Simulation summary

Ba8La4O11N [Pmm2]
functional: DFT (r2SCAN)
ΔHf: -2.73 eV/atom